DFT (r2SCAN) predicts that N on O's site in amorphous InGaZnO4 of low density (5.53 g/cm³) (at an O site originally bonded to Ga at 1.90 Å, Zn at 2.02 Å, In at 2.11 Å, Zn at 2.12 Å) (remark: a learned potential made the glass; not checked against measurements, and a related check on crystals missed; a single hole may be bound too weakly; one site in one model) has an effective correlation energy U of -0.22 eV. hybrid DFT (HSE06) predicts that Si on C's site near the interface of SiO2 on 4H-SiC(11-20) (2.0 Å into the 4H-SiC from interface 2, at a site bonded to 4 Si) (remark: one site in one model; includes a wider rearrangement of the stack; not converged with the cell's size; its depth differs with its charge; this method missed its lab check) has an effective correlation energy U (charge +1) of -0.73 eV.